DFT results

Q: What does r²SCAN+D4 give for TeSO6 in P-1?
A: The net spin moment is 0.00 μ_B/atom.

Q: What does r²SCAN give for AlB3C3 in P6_322, #182?
A: The net spin moment is 0.00 μ_B/atom.

Q: What does r²SCAN give for NaLi2In4Rh5F30 in P-3, #147?
A: The net spin moment is 0.00 μ_B/atom.

Q: What does r²SCAN+rVV10 give for Rb2BeSiTe2Se2 in Cc, #9?
A: The net spin moment is 0.00 μ_B/atom.

Task: estimate the r²SCAN result for Ti12Co14Al33 in R3m, #160.
Answer: net spin moment 0.00 μ_B/atom

Task: estimate the r²SCAN result for NdZnAsO in P6_3mc, #186 (remark: 4f moments left out).
Answer: net spin moment 0.00 μ_B/atom

Task: estimate the r²SCAN result for BiScO3 (bismuth scandate) in R3c, #161.
Answer: net spin moment 0.00 μ_B/atom

Task: estimate the GGA-PBEsol result for Re4TcC3 in P-6m2, #187.
Answer: net spin moment 0.00 μ_B/atom